DFT-r2SCAN gives triclinic GdAg24Al7F48 (No. 2) a calculated energy band gap of 1.8 eV.